Calculated properties

Calculations on Hf2ZrSiO8 in P-42m with mBEEF yield an optical absorption threshold at 10 per micron of 5.727 eV, a R(589 nm) of 13.09 %, a RI at 589 nm of 2.134, an imaginary part of the refractive index at 589 nm of 0.000, a RI at 193 nm of 2.691 and an imaginary part of the refractive index at 193 nm of 0.542.

Calculations on ZrPdNi2Si4 in Pm with DFT (r2SCAN) yield an electronic density of states near the Fermi level (within about 0.2 eV) of 0.384 states/eV per atom.